Calculated properties

## gaseous Ta(CH2SiMe3)Cl4⁺, doublet, cation of: tetrachloro(trimethylsilylmethyl)tantalum
ωB97X-D3(BJ) results
remark: the ion is at best metastable
Hirshfeld charge on Ta: 0.68 e
Hirshfeld charge on the trimethylsilylmethyl ligand: 0.30 e
Hirshfeld charge per Cl atom: 0.01 e
spin population (Hirshfeld) of the tantalum atom: 0.12
Hirshfeld spin population on the trimethylsilylmethyl ligand: 0.76
minimum Cl atomic spin population (Hirshfeld): 0.01